Calculated properties

HSE06-D3(BJ)//r²SCAN+rVV10 predicts that the reaction NH3(g) + CH3* → NH2* + CH4(g) (exchange with a surface group; the molecule's H atom bonds to the surface group's C atom, and the rest of the molecule stays on the surface) at a surface In atom on otherwise clean InN(10-10) (a neighbouring N bears H, 1.61 nm² cell) (remark: not checked against measurements; the barrier may be largely the molecule's release from another site) has an E_act, greatest rise from an energy minimum to a first-order saddle point of 1.62 eV, an E_TS relative to separated reactants of 0.10 eV and a reverse activation barrier with an intermediate as starting state of 1.29 eV.
r²SCAN predicts that interstitial O in amorphous Ga-Zn-O with an Ga/Zn atomic ratio of 1/2 (site that relaxes to a peroxide ion in charge state 0, with one O bonded to two Ga at 1.94 and 1.94 Å and the second O to two Zn at 2.05 and 2.06 Å, E_F = E_CBM, μ referenced to ½O2) (remark: a learned potential made the glass; not checked against measurements, and a related check on crystals missed; one site in one model; the holes would rather be in the valence band) has an E_form, charge state 0 of 0.87 eV.
ωB97M-V/C-PCM//B3LYP-D4 gives the O-O-bond-conserving cleavage of the Si-N bond of Si(NH2)2(OH)-N(SiH3)2 by anionic HO2⁻ in water (cluster model of silicon nitride) (plus 3 explicit H2O, etchant conc. 1 M, proceeding associatively) (remark: this method missed its lab check; in ωB97M-V/SMD it lies below a neighboring minimum, so is no barrier from that side) a Gibbs energy ΔG of transition state 2 (transfer of hydrogen) relative to the infinitely separated reactants at 25 °C of 57.6 kJ mol⁻¹.
r²SCAN gives a Ga vacancy near the interface of Si3N4 on the polar faces of Al0.25Ga0.75N (5.8 Å into the Al0.25Ga0.75N from interface 1, the metal face, (0001), of Al0.25Ga0.75N against Si3N4, at a site bonded to 4 N) (remark: one site in one model; a metastable level in HSE06; the defect moves or rebonds away from this site; a broken-symmetry spin state; the same calculation in HSE06 missed its lab check) an energy of the +2/+1 transition level relative to the valence-band edge of Al0.25Ga0.75N of 1.38 eV.
HSE06-D3(BJ)//r²SCAN+rVV10 predicts that the ligand transfer F* + GeCl4 → Cl* + GeFCl3, which hands Cl to a top Ga atom (originally bonded to 5 F) on fivefold-coordinated site on GaF3(01-12) (simulation cell with a 2.01 nm² cross-section parallel to the surface) (remark: not checked against measurements) has an adsorption energy E_ads prior to reaction, with negative values for exothermic adsorption of -0.68 eV and an energy of reaction from the isolated reactants to the adsorbed products, without desorption of -0.59 eV.
rev-vdW-DF2//r²SCAN+rVV10 gives the reaction Si* + 2 Al(CH3)3(g) → [2 Al in Si's place, with 2 CH3 adsorbed]* + Si(CH3)4(g) at a top Si atom (originally bonded to 4 O) on amorphous SiO2 bearing 1.4 free OH groups per nm² (simulation cell with a 1.45 nm² cross-section parallel to the surface) (remark: not checked against measurements; a state may be metastable; another Si also takes a fifth neighbour, which the equation doesn't show; one patch of a glass that a learned potential made; the site is in a strained three-membered ring; the surface is metastable, as it has a lower form) a conversion reaction energy of -4.69 eV.
PBEsol on r²SCAN+rVV10 geometries gives a shorted capacitor of wurtzite Al0.67Sc0.33N (0001) between Ru(0001) electrodes (8 cation planes thick, ordered alloy with zigzag chains of the rarer cation, hcp Ru strained to fit the film, abrupt single-domain model, with 1/3 N added for each outermost cation at its top interface, polarized toward the top interface) (remark: not checked against measurements) an E_⊥ in the film (normal to the film plane, negative if opposing P) of 2.8 MV/cm.
collision-limit rate theory on ωB97M-V//ωB97X-D3(BJ) gives the exchange reaction Ti(CH3)2Br2(g) + Al(CH3)3(g) → Ti(CH3)3Br(g) + Al(CH3)2Br(g) (remark: not checked against measurements; no saddle was found, and the real rate may be far lower) a base-10 logarithm of an upper limit to the limiting high-pressure rate constant k_∞ in cm³ molecule⁻¹ s⁻¹ at 100 °C of -10.9, a base-10 logarithm of an upper limit to the limiting high-pressure rate constant k_∞ in cm³ molecule⁻¹ s⁻¹ at 200 °C of -10.4, a base-10 logarithm of an upper limit to the limiting high-pressure rate constant k_∞ in cm³ molecule⁻¹ s⁻¹ at 300 °C of -10.1 and a base-10 logarithm of an upper limit to the limiting high-pressure rate constant k_∞ in cm³ molecule⁻¹ s⁻¹ at 400 °C of -9.9.
HSE gives a Si atom (bonded to 3 O at 1.63 to 1.66 Å and 1 Si at 2.56 Å; 1.4 Å from the defect's centre; 3.2 Å into the amorphous SiO2 from the interface) at an O vacancy (charge 0; 2.2 Å into the amorphous SiO2 from the interface) in a stack of SiO2/Si0.75Ge0.25(001) strained to Si (remark: one small model of the interface; the alloy is an ordered stand-in) an IAO atomic charge of silicon in the electronic ground state of 1.40 e.
binary-encounter-Bethe (BEB) theory on G0W0 levels//ωB97X-D3(BJ) predicts that gaseous IF4 (name: iodine tetrafluoride) (remark: not checked against measurements) has a k_iz (Maxwellian, T_e = 2 eV) of 3.7e-17 m³/s, a k_iz (Maxwellian, T_e = 3 eV) of 5.2e-16 m³/s, a k_iz (Maxwellian, T_e = 5 eV) of 5.3e-15 m³/s and a k_iz (Maxwellian, T_e = 10 eV) of 4e-14 m³/s.
DD-PBE0 on HSE06 geometries gives Pt on Mg's site in MgO (space group Fm-3m) (charge 0, spin 1, about Oh symmetry, nucleus: Pt with 6 O at 2.23 Å, part of the defect and with the most spin) a site spin magnetisation (Voronoi-cell integration) of 1.380 electrons.
HSE gives vanadium in an interstitial position in diamond-cubic germanium (space group Fd-3m) (at the measured lattice, charge +2, spin 3/2, about Td symmetry, nucleus: Ge with 4 Ge at 2.44 Å, 5.02 Å from the atom with the most spin, mean of 4 alike) (remark: the isotropic part lacks core polarization) an isotropic ⁷³Ge hyperfine constant of -3.73 MHz and a uniaxial part (A∥ − A_iso)/2 of the Ge-73 hyperfine tensor of -0.24 MHz.